Calculated properties

| Formula | Symmetry | System | Theory | Remark | Result |
|---|---|---|---|---|---|
| (0001) face of beta-Si3N4 bearing 6.0 NH2 and 6.0 NH species per square nanometre | - | N atom (in C6H18N3Zr; bonded to 2 C and Zr; accepting an H bond from N; one of 3 alike) of the adsorbed product of the step N-H* + Zr(NMe2)4 → N-Zr(NMe2)3* + HNMe2, coverage 0.67 × 10¹⁴ cm⁻² | HSE06 ΔSCF on r2SCAN+rVV10 geometries | not checked against measurements; the product may have lower forms | N 1s CLS (reference: N coordinated to 2 C and 1 Zr in a free Zr(NMe2)4 molecule) -1.64 eV |
| wurtzite GaN | P63mc | N on Ga's site, charge 0, atom: N with 3 Ga at 1.84 Å, 2.7 Å from the defect | HSE06 ΔSCF on r2SCAN geometries | such values missed their lab check | N 1s core-level binding energy shift from the defect-free crystal -1.82 eV |
| amorphous HfO2 with 6.7 OH groups/nm² | - | N atom (in C8H25HfN4; bonded to 2 C and Hf; one of 2 alike) of reacted Hf(NMe2)4 (turned into C8H25HfN4 (with H from the slab, on Hf and O)), coverage 0.84 × 10¹⁴ cm⁻² | HSE06 ΔSCF on r2SCAN+rVV10 geometries | not checked against measurements; one small patch, and a learned potential made the glass; other products may be lower | core-level shift (CLS) of N 1s referenced to the N atom with 2 C and one Hf as nearest neighbors in an isolated Hf(NMe2)4 molecule -0.60 eV |
| Ir(111) (clean surface) | - | N atom (bonded to 3 Ir of the surface) of adsorbed atomic N, coverage 0.98 × 10¹⁴ cm⁻² | RPBE ΔSCF on r2SCAN+rVV10 geometries | not checked against measurements | N 1s CLS relative to N coordinated to 3 H in an isolated NH3 molecule, with the pre-adsorption surface work function added -2.60 eV |
| Mo(110) (clean surface) | - | N atom (bonded to C and N, and to 2 Mo of the surface) of intact adsorbed benzotriazole, coverage 0.89 × 10¹⁴ cm⁻² | RPBE ΔSCF on r2SCAN+rVV10 geometries | not checked against measurements | core-level N 1s binding-energy shift (relative to N bonded to N and C in gaseous benzotriazole, after adding the adsorbate-free surface's work function) -1.18 eV |
| (101) face of alpha-cristobalite SiO2 carrying 4.9 hydroxyls per square nanometre as single silanols | - | N atom (in C6H16NSi; bonded to 2 C and Si; accepting an H bond from O) of the adsorbed product of the step O-H* + SiMe3(NEt2) → O-SiMe2(NEt2)* + CH4, coverage 0.61 × 10¹⁴ cm⁻² | r2SCAN ΔSCF on r2SCAN+rVV10 geometries | not checked against measurements; the product may have lower forms | core-level N 1s binding-energy shift (relative to N bonded to 2 C and Si in gaseous SiMe3(NEt2)) 0.82 eV; initial-state part of the N 1s shift (relative to N bonded to 2 C and Si in gaseous SiMe3(NEt2)) 1.52 eV; final-state (screening) part of the N 1s shift (relative to N bonded to 2 C and Si in gaseous SiMe3(NEt2)) -0.70 eV |
| bare (100)-oriented silicon surface with asymmetric dimers in a primitive (2×2) pattern | - | N atom (bonded to 3 Si, and to Si of the surface) of intact adsorbed trisilylamine, coverage 0.85 × 10¹⁴ cm⁻² | HSE06 ΔSCF on r2SCAN+rVV10 geometries | not checked against measurements; at best metastable, as a reacted form is lower | N 1s XPS peak shift in binding energy, referenced to N with 3 bonded Si neighbours in SiH3(NSi2H6) vapour 0.35 eV |
| bare amorphous InGaZnO4 | - | N atom (bonded to 2 C and Si) of intact adsorbed SiH(NMe2)3, coverage 0.86 per nm² | HSE06 ΔSCF on r2SCAN+rVV10 geometries | not checked against measurements; one small patch, and a learned potential made the glass; at best metastable, as a reacted form is lower; a bond of the surface opens | chemical shift ΔEb of the N 1s core level relative to N with 2 C and one Si as bonded neighbours in an isolated HSi(NMe2)3 molecule 0.45 eV |
| Si3N4/Al0.25Ga0.75N (polar faces) | - | N atom (bonded to 3 Si at 1.69 to 1.83 Å; 2.6 Å from the defect's centre; 5.1 Å into the amorphous Si3N4 from the interface at the metal face (0001) of Al0.25Ga0.75N) at an N dangling bond (backed by two Si) (charge 0; spin moment 1 μB; 3.3 Å into the amorphous Si3N4 from the interface at the metal face (0001) of Al0.25Ga0.75N) in a stack | r2SCAN ΔSCF on HSE06 geometries | atoms' shifts narrowly missed their lab check; one small model of the interface; the mean of any spin-split line | change in the same atom's N 1s binding energy on introducing the defect -0.06 eV |
| Si2N2O | Cmc21 | interstitial H, charge +1, atom: N with 1 H at 1.04 Å and 3 Si at 1.83 to 1.85 Å, 1.0 Å from the defect | r2SCAN ΔSCF | such values missed their lab check | N 1s core-level binding energy shift from the defect-free crystal 3.16 eV; initial-state N 1s binding-energy shift with respect to the pristine crystal 3.02 eV; ΔEB(N 1s) due to final-state effects (vs. the pristine host) 0.14 eV |
| bare Ru(0001) | - | N atom (bonded to 2 C and Ti) of intact adsorbed Ti(NMe2)4, coverage 0.99 per nm² | r2SCAN ΔSCF on r2SCAN+rVV10 geometries | not checked against measurements; the hole is probably overscreened in this small cell; a charge-transfer final state, so the main line may lie higher | N 1s binding energy shift with respect to N bound to 2 C and one Ti in gas-phase TDMAT (work function of the adsorbate-free surface added) -0.01 eV; final-state (screening) part of the N 1s shift (relative to N bonded to 2 C and Ti in gaseous Ti(NMe2)4, after adding the adsorbate-free surface's work function) -1.79 eV |
| clean AlN(10-10) | - | N atom (bonded to H and 2 C, and to Al of the surface; donating an H bond to N) of intact adsorbed HNMe2, coverage 1.08 × 10¹⁴ cm⁻² | HSE06 ΔSCF on r2SCAN+rVV10 geometries | not checked against measurements | core-level N 1s binding-energy shift (relative to N bonded to H and 2 C in gaseous HNMe2) 0.46 eV |
| clean α-Al2O3(0001) | - | N atom (in H8NSi3; bonded to 3 Si, and to Al of the surface) of reacted trisilylamine (split into H8NSi3 (on Al and O) and H (on Al)), coverage 0.73 × 10¹⁴ cm⁻² | r2SCAN ΔSCF on r2SCAN+rVV10 geometries | not checked against measurements; other products may be lower | N 1s XPS peak shift in binding energy, referenced to N with 3 bonded Si neighbours in SiH3(NSi2H6) vapour -1.24 eV; initial-state term of ΔEB(N 1s) relative to N attached to 3 Si in SiH3(NSi2H6) gas -0.09 eV; final-state contribution to the N 1s core-level shift relative to N bonded to 3 Si in gas-phase SiH3(NSi2H6) -1.15 eV |
| clean RuAl(110) | - | N atom (bonded to 2 Ru and Al of the surface) of reacted NF3 (split into N (on Al and Ru) and 3 × F (on Al and Ru)), coverage 1.00 × 10¹⁴ cm⁻² | RPBE ΔSCF on r2SCAN+rVV10 geometries | not checked against measurements; other products may be lower | N 1s CLS relative to N coordinated to 3 F in an isolated NF3 molecule, with the pre-adsorption surface work function added -12.25 eV |
| O/TiN(111) (1 ML in bulk-continuation N sites, 1/3 of the O present as OH) | - | N atom (in N2, which has no bond to the surface; bonded to N; accepting an H bond from O; one of 2 alike) of reacted N2O (split into N2 (with no bond to the surface) and O (on Ti)), coverage 1.08 × 10¹⁴ cm⁻² | r2SCAN ΔSCF on r2SCAN+rVV10 geometries | not checked against measurements; an idealized termination; other products may be lower; a charge-transfer final state, so the main line may lie higher | N 1s binding energy shift relative to N bonded to N in gas-phase N2O, after adding the work function of the adsorbate-free surface -4.27 eV; final-state part of ΔBE(N 1s) vs. N bonded to N in N2O(g) (work function Φ of the adsorbate-free surface added) -4.02 eV |
| pseudomorphic Al0.25Ga0.75N on GaN(0001) | - | N atom (bonded to 4 Ga at 1.95 Å; 1.0 Å into the Al0.25Ga0.75N from the interface at the Ga face (0001) of GaN) in a stack | HSE06 ΔSCF | atoms' shifts narrowly missed their lab check; one small model of the interface; the alloy is an ordered stand-in; includes this model's interface dipole | EB − ⟨EB⟩ for N 1s (average taken inside the GaN) 0.02 eV |
| hydroxylated monoclinic ZrO2(-111), with 4.5 bridging OH per nm² | - | N atom (in C7H12HfNO; bonded to 2 C and Hf, and to Zr of the surface) of the adsorbed product of the step O-Hf(C5H5)(NMe2)2* + H2O → O-Hf(C5H5)(NMe2)(OH)* + HNMe2 (earlier: HfCp(NMe2)3 binds at O-H and loses NMe2 as HNMe2), coverage 0.75 per nm² | r2SCAN ΔSCF on r2SCAN+rVV10 geometries | not checked against measurements; the product may have lower forms | N 1s binding energy shift vs. N bound to 2 C and Hf in HfCp(NMe2)3 vapor -0.09 eV; initial-state N 1s CLS (ref.: N bonded to 2 C and Hf in gas-phase HfCp(NMe2)3) 0.98 eV; core-hole screening contribution to the N 1s BE shift (referenced to N with 2 C and one Hf as bonded neighbors in HfCp(NMe2)3 vapor) -1.07 eV |